First-principles data

When Hg4CdMgS2Se4 (#1) is calculated with r2SCAN, the hole mass (harmonic mean over directions) is 0.128 m_e.